{"formula": "Dy2AlSi2", "sg": "Immm", "xc": "PBEsol, Reuss's bound at 300 K", "Reuss bulk modulus at 300 K by PBEsol [GPa]": 92}
{"formula": "Lu2CdSe4", "sg": "Fd-3m", "xc": "r2SCAN", "least direct gap in r2SCAN, from whose bands the model starts [eV]": 1.08}
{"formula": "orthorhombic BiVO4", "sg": "Pmn2_1, no. 31", "xc": "r2SCAN", "formation energy [eV per atom]": -2.06}
{"formula": "Cu2Ga2Se3S", "sg": "C2", "xc": "r²SCAN+rVV10", "volume [Å³ per atom]": 20.7}
{"formula": "trigonal SbTe2", "sg": "P-3m1, no. 164", "xc": "r²SCAN+rVV10, from the Fermi surface", "mean plasma frequency [eV]": 5.02}
{"formula": "cubic Sr2AlAsO6", "sg": "Fm-3m, no. 225", "xc": "r2SCAN", "mean electron effective mass [electron masses]": 0.32}
{"formula": "tetragonal LiNbWO6", "sg": "P-42_1m, no. 113", "xc": "HSE06", "calculated least direct gap [eV]": 3.96, "calculated band gap with spin-orbit coupling [eV]": 3.87}
{"formula": "Na2ZnBr4", "sg": "Pnma", "xc": "r²SCAN+rVV10", "formation energy [eV per atom]": -1.46}
{"formula": "Ba2HgP2", "sg": "Ibam", "case": "temperature: 300", "xc": "Boltzmann equation in PET-MAD, on a structure that the potential relaxed and DFT didn't", "mean lattice thermal conductivity at 300 K by the Boltzmann equation in a learned potential [W/(m K)]": 0.67, "lattice thermal conductivity in its best direction at 300 K by the Boltzmann equation in a learned potential [W/(m K)]": 0.78, "lattice thermal conductivity in its worst direction at 300 K by the Boltzmann equation in a learned potential [W/(m K)]": 0.62, "ratio of the best direction's lattice thermal conductivity to the worst's at 300 K by the Boltzmann equation in a learned potential": 1.25, "mean lattice thermal conductivity with one isotope of each element at 300 K by the Boltzmann equation in a learned potential [W/(m K)]": 0.67, "mean width of the phonons, as a share of their frequency, at 300 K by the Boltzmann equation in a learned potential [%]": 6.1}
{"formula": "tetragonal SrZnBi2", "sg": "I4/mmm, no. 139", "xc": "r²SCAN+rVV10", "density [g/cm³]": 8.10, "energy above competing phases [meV/atom]": 17, "cohesive energy [eV/atom]": 2.72, "states at Fermi level [per eV per atom]": 0.16}
{"formula": "rhombohedral As8O13", "sg": "R-3m, no. 166", "xc": "HSE06", "calculated band gap [eV]": 5.06}
{"formula": "monoclinic Ta2Se3S3", "sg": "P2_1/m, no. 11", "xc": "vdW-DF3-opt2", "density [g/cm³]": 7.20, "energy above competing phases [meV/atom]": 24, "states at Fermi level [per eV per atom]": 0.09}
{"formula": "tetragonal SrPbAlNbO6", "sg": "P4_2/mmc, no. 131", "xc": "at 0 K, the Pockels tensor", "largest clamped Pockels coefficient r [pm/V]": 0.00, "largest clamped n³r over the permittivity along the field [pm/V]": 0.00, "clamped n³r in the best direction [pm/V]": 0.0}
{"formula": "tetragonal RbAg2HS2", "sg": "I4mm, no. 107", "xc": "r2SCAN", "formation energy [eV per atom]": -0.48}
{"formula": "orthorhombic Rb3NaGe4", "sg": "Cmcm, no. 63", "case": "temperature: 800", "xc": "PET-MAD, by classical dynamics at 300 K", "linear thermal expansion at 300 K in dynamics under a universal potential [10⁻⁶/K]": 42.3}
{"formula": "rhombohedral InGa3O6", "sg": "R3, no. 146", "xc": "r2SCAN", "mean electron effective mass [electron masses]": 0.24}